Calculated properties

Within r2SCAN, triclinic NbTa2O8 (space group P-1) is found to have a calculated band gap Eg of 2.60 eV.
monoclinic CdMg2Te3 (space group Cc) was studied in GW (G₀W₀@HSE06), where its calculated band gap Eg equals 3.38 eV.
Within r2SCAN+rVV10, monoclinic Ga3Te2 (space group C2/m) is found to have a calculated band gap Eg of 0.00 eV.
Within r2SCAN, trigonal RuSi2O6 (space group P-31m) is found to have a calculated band gap Eg of 0.19 eV.
orthorhombic TiAgNS (space group Pmn21) was studied in HSE06, where its calculated band gap Eg equals 1.31 eV.
triclinic Ir5O8 (space group P-1) (no spin) was studied in r2SCAN, where its calculated band gap Eg equals 0.00 eV.
hexagonal W2Fe4MgBa5KRbO19 (space group P63mc) was studied in r2SCAN, where its calculated band gap Eg equals 1.62 eV.
Within r2SCAN+rVV10, rhombohedral InSbO3 (space group R-3) is found to have a calculated band gap Eg of 2.68 eV.
Within HSE06, SrMn2ScAsO3 (space group I4mm) is found to have a calculated band gap Eg of 3.02 eV.
Within r2SCAN, monoclinic HfLa2O5 (space group P21/c) is found to have a calculated band gap Eg of 4.57 eV.
Experimentally, KNiF3 (Pm-3m) has a band gap of 6.2 eV (cubic perovskite, approximate value). Within HSE06, perovskite potassium trifluoronickelate is found to have a calculated band gap Eg of 6.19 eV.
Within r2SCAN+rVV10, monoclinic MoAl2O6 (space group P21/c) is found to have a calculated band gap Eg of 1.86 eV.
hexagonal Nb2AlN3 (space group P63/mmc) was studied in HSE06, where its calculated band gap Eg equals 0.00 eV.
Experiment gives SnCa2S4 (orthorhombic) a band gap of 2.32 eV. orthorhombic SnCa2S4 (space group Fdd2) was studied in DD-r2SCANH with spin-orbit coupling, where its calculated band gap Eg equals 2.28 eV.
monoclinic NiMgLaN3 (space group C2/m) was studied in r2SCAN, where its calculated band gap Eg equals 0.00 eV.
Within PBEsol, tetragonal Cd2Na2OTe2 (space group I4/mmm) is found to have a calculated band gap Eg of 1.10 eV.
Within HSE06, rhombohedral AlCd2AsS2 (space group R3m) is found to have a calculated band gap Eg of 2.02 eV.
Within DD-RSH-CAM with spin-orbit coupling, YAP (yttrium monoaluminate) is found to have a calculated band gap Eg of 8.83 eV.
Within HSEsol, tetragonal BeMg4Li2Se6 (space group I-4) is found to have a calculated band gap Eg of 3.11 eV.
Cs2HgSnO4 (space group I-4) was studied in HSE06, where its calculated band gap Eg equals 2.50 eV.
Experimentally, BN (hexagonal, P63/mmc) has a band gap of 6.0 eV (direct). Within HSE06, hexagonal boron nitride (BN) (space group P63mc) is found to have a calculated band gap Eg of 6.16 eV.
orthorhombic VSnMnO6 (space group Pca21) was studied in r2SCAN+U+rVV10, where its calculated band gap Eg equals 1.05 eV.
orthorhombic Zn2NI (space group Pnma) was studied in HSE06, where its calculated band gap Eg equals 2.99 eV.
orthorhombic potassium chloroaurate (KAuCl4) (space group Cmcm) was studied in HSE06, where its calculated band gap Eg equals 2.74 eV.